{"compound": "orthorhombic TiSi3C4", "space_group": "#38", "method": "PBEsol", "static dielectric constant ε_0": 15.3}